## adsorbate-free Ir(111), Cl atom (bonded to In) of intact adsorbed InCl3, surface concentration Γ = 0.98 nm⁻²
r²SCAN on r²SCAN+rVV10 geometries results
remark: at best metastable, as a reacted form is lower; a charge-transfer final state, so the main line may lie higher
Bader charge of Cl with the core hole (hole charge included): 0.06 e
number of electrons gained by the adsorbate on core-hole formation from Bader analysis, which overestimates the charge transfer: 0.72